Calculated properties

orthorhombic NdCrO3 | r2SCAN | smallest cell that fits Fe(001) within 2% 147 Å² | strain at the best simple match to Fe(001) 5.5 %